Formula	Case	Method	Remark	O-Si distance in the transition state (breaking bond) [Å]	Magnitude of the transition state's imaginary frequency (rigid slab) [cm-1]	Net Bader charge on the adsorbate in the transition state [e]	Zero-point correction to the forward barrier [eV]
the reaction SiI3OC(CH3)(CHC(CH3)(O))* → acac* + SiI3* on Co/Si-terminated CoSi2(110)	acac: acetylacetonate	rev-vdW-DF2	a lower path, on which other bonds change too, may exist	2.01	61	-2.05	-0.05